Computed values

According to PBEsol ΔSCF on r2SCAN+rVV10 geometries, a surface Hf atom (bonded to 6 O, and to O of the adsorbate; 3.2 Å below the adsorbate-free surface's top heavy atom; one of 3 alike) beside intact adsorbed Hf(OMe)4 on amorphous HfO<sub>2</sub> with 6.7 OH groups/nm² (adsorbed at an areal density of 0.84/nm²) (remark: its lab check passed, but had no case like this; one small patch, and a learned potential made the glass; less sure for a transition metal in a compound) has a binding energy offset of the hafnium 4f7/2 photoemission peak from the substrate's own peak of 0.19 eV.